According to GFN1-xTB (tight binding), magnesium copper iodide (MgCu₂I₄) (space group I-42m) has an electron band mass of 0.37 m_0.

At the DFT (r2SCAN) level, intermetallic Ti₄RuCu₃ (space group Pmm2) shows a calculated VBM–CBM gap of 0.00 eV.

According to MACE-MPA-0 (machine-learned potential), Fe4Ti3Si (space group Im-3m) has a Voigt–Reuss–Hill shear modulus of 119.4 GPa, a Young's modulus (Voigt–Reuss–Hill average) of 299.4 GPa, an elastic modulus C11 of 382.0 GPa, an elastic modulus C12 of 112.8 GPa, an elastic modulus C44 of 110.3 GPa and a Poisson's ratio (Voigt–Reuss–Hill average) of 0.254.

At the PET-OMat-S (machine-learned potential) level, intermetallic Nb₃W₄Mo (space group P4/mmm) shows a formation energy of -0.03 eV per atom.

According to DFT (r2SCAN), Cu₂HgSiS₂Se₂ (space group Fmm2) has an electron band mass of 0.14 m_0.

According to DFT (r2SCAN), gold nickel tin antimonide (Au₇Ni₂Sn₂Sb) (space group P-3m1) (under 12 GPa) has a mean atomic volume of 16.6 Å³ per atom.

At the HSEsol level, Ag₃Zn₆Ga₂BO₁₂ (space group I222) (ε_biax = +2.25% in the (010) plane) shows a calculated Eg^dir of 1.574 eV.

At the rev-vdW-DF2 level, copper titanium telluride (Cu₂TiTe₃) (space group P2₁/m) shows a formation energy of -0.39 eV per atom.